Calculations on the HfZrRuCo (110) surface (F-43m, cubic) (6.7 Å slab) with r2SCAN yield an E<sub>surf</sub> of 2.18 J/m².
With PBEsol, we obtain for a neutral Ru-on-Rh antisite (site 2 of 2) in Ru2Rh3CoAl6 (I4/mmm) (24-atom cell, from the pure elements) a formation energy E<sub>f</sub> of 0.86 eV.
Calculations on the CaMgBi (100) surface (I4/mmm, tetragonal) (4.5 Å slab) with HSE06 yield a calculated E<sub>g</sub>^dir of 0.540 eV.
Calculations on Bi substituting for Ti in B2 TiCo (Pm-3m) (1 in 16) with r2SCAN+rVV10 yield an average DOS within approximately ±0.4 eV of the Fermi level of 0.602 states/eV per atom, a near-E<sub>F</sub> spin polarization of 67.82 %, a total magnetic moment per cell of 15.88 Bohr magnetons and a largest atomic spin magnetic moment of 1.466 Bohr magnetons.